{"compound": "WMoSe4", "space_group": "Cmm2", "method": "r2SCAN+rVV10", "energy above the convex hull [meV/atom]": 6, "cohesive energy Ec [eV per atom]": 4.88, "density ρ [g cm⁻³]": 7.85, "formation energy E_f calculated with spin–orbit coupling (SOC) [eV per atom]": -0.667}